Compound, System, Theory, Remark, Shift with doping of the lowest-lying state of the split conduction band minimum (CBM) [eV], Spectral weight carried by the lowest level arising from the conduction-band-edge splitting [%], Doping-induced shift of the second-lowest level of the split conduction band edge [eV], Bloch spectral weight of the next-to-lowest level of the split CB edge [%]
diamond-structure Si (Fd-3m) in which C replaces 1.85% of the atoms (N_C = 9.2×10²⁰ cm⁻³), "periodic array of neutral dopants, at the undoped r2SCAN lattice, no spin-orbit coupling", TASK on r2SCAN geometries, not checked against measurements, -0.017, 86, 0.209, 10